[rev-vdW-DF2] Ge4Ni2Pd [R-3m], neutral vacant germanium site (6-fold site), 28-atom cell: density of states within about 0.4 eV of the Fermi energy = 0.382 states/eV per atom